Simulation summary

SrSiO3 (Pm-3m), Mg substituting for Sr, 1 in 8; r²SCAN; unit-cell parameter a: 3.642 angstrom; average bond length at the dopant site (12 nearest neighbors): 2.546 angstrom; relative variation of the volume per atom: -1.310 %